DFT results

r2SCAN+rVV10 gives the etch step (*O)2Si(OH)2 + H2O(g) → (*O)Si(OH)3 + *OH (H2O breaking the Si-O back bond, with a neighbouring group of the surface as the proton's relay; once the site has reacted with 1 H2O) on SiO2 (amorphous, free surface OH: 1.4 nm⁻²) (scission of the 1.63 Å bond at the Si with starting Si-O bonds of 1.61, 1.63, 1.63 and 1.64 Å, in-plane cell area 1.45 nm²) (remark: one patch of a glass that a learned potential made; one site of one small amorphous model; other bonds change too; the surface is metastable, as it has a lower form; charges from the smooth valence density) a Σq_Bader (gas-derived atoms, products adsorbed) of -0.11 e.
r2SCAN+rVV10 gives the reaction H2O → OH* + H* (dissociative adsorption) on bare wurtzite ZnO(10-10) (periodic cell with a 1.34 nm² cross section) (remark: charges from the smooth valence density) a total atomic charge from Bader analysis of the atoms that came from the gas, at the TS of 0.00 e and a q_Bader of the atoms that came from the gas, with the products adsorbed of 0.02 e.
r2SCAN+rVV10 predicts that the etch step *PH + HCl(g) → Cl (on 1 In) + *PH-H (HCl splitting its H-Cl bond; once the site has reacted with 1 HCl) on bare InP(110) (1.47 nm² cell) (remark: charges from the smooth valence density) has a q_Bader(TS) summed over the atoms from the gas of -0.30 e and a Σq_Bader (gas-derived atoms, products adsorbed) of -1.02 e.
r2SCAN+rVV10 gives the etch step CH3Cl(g) → CH3 (on 1 O) + Cl (on 1 Ge) (CH3Cl breaking its C-Cl bond) on clean rutile GeO2(110) surface (periodic slab with a lateral area of 1.07 nm²) (remark: sensitive to the slab's thickness; charges from the smooth valence density) a q_Bader(TS) summed over the atoms from the gas of 0.09 e and a Σq_Bader (gas-derived atoms, products adsorbed) of 0.08 e.